[DFT (PBE)] Bi2Sb2PO4Cl (Cm): mean distance from Bi to its 3 nearest neighbours = 2.458 Å, mean distance from Sb to its 3 nearest neighbours = 2.147 Å
[DFT (PBE)] Bi₃SbPO₄Cl (Cm, no. 8): mean distance from Bi to its 3 nearest neighbours = 2.387 Å, mean distance from Sb to its 3 nearest neighbours = 2.117 Å